r2SCAN+U predicts that Ra2Ni2O5 in R32 has a heat of formation of -1.74 eV per atom.

r2SCAN+rVV10 gives HgSn8 in R-3m a heat of formation of 0.06 eV per atom.

r2SCAN+rVV10 predicts that Y2VTe5 in Pbam has a heat of formation of -1.13 eV per atom.

r2SCAN gives BeGa2Te2 in I41/amd a heat of formation of -0.32 eV per atom.

r2SCAN predicts that YZrIrO6 in Pca21 has a heat of formation of -2.62 eV per atom.

r2SCAN+rVV10 predicts that RhAu3Sb2 in P2/m has a heat of formation of -0.20 eV per atom.

r2SCAN+rVV10 gives CuGaP in P3m1 a heat of formation of -0.29 eV per atom.

r2SCAN predicts that TiMoSi2 in Pmc2_1 has a heat of formation of -0.57 eV per atom.

r2SCAN+rVV10 gives In2SiS5 in P1 a heat of formation of -0.74 eV per atom.

r2SCAN gives Ca2RuSbO7 in Imma a heat of formation of -2.15 eV per atom.

r2SCAN gives Ga2Ge7 in Cmc21 a heat of formation of 0.05 eV per atom.

r2SCAN gives GdCuO2 in R-3m a heat of formation of -2.50 eV per atom.

r2SCAN+rVV10 gives CuIn3Te5 in C2 a heat of formation of -0.39 eV per atom.

r2SCAN predicts that GeRuO4 in P2_1/c has a heat of formation of -1.50 eV per atom.

r2SCAN predicts that Ti4Mn2SiC5 in P6_3/mmc has a heat of formation of -0.68 eV per atom.

r2SCAN gives Au2RuO5 in P2_1/c a heat of formation of -0.48 eV per atom.

r2SCAN+rVV10 gives ZnSi2Bi2 in R-3m a heat of formation of 0.23 eV per atom.

r2SCAN gives ScB in R-3m a heat of formation of -0.67 eV per atom.

r2SCAN gives Cs7(CN)I6 in R3 a heat of formation of -1.49 eV per atom.

r2SCAN gives ordered Mg0.75Zn0.25O in Pm-3m a heat of formation of -2.62 eV per atom.

r2SCAN+U+rVV10 predicts that MnGeTeO6 in P321 has a heat of formation of -1.67 eV per atom.

r2SCAN+U gives FeAlO3 in C2/m a heat of formation of -2.50 eV per atom.

r2SCAN predicts that FeCoAs in P-62m has a heat of formation of -0.03 eV per atom.

HSE06 predicts that CuFeO2 in Pmc2_1 has a heat of formation of -1.18 eV per atom. In the lab, CuFeO2 (R-3m) shows a formation enthalpy of -127.3 kcal/mol, or -1.38 eV/atom (single crystal, 298 K).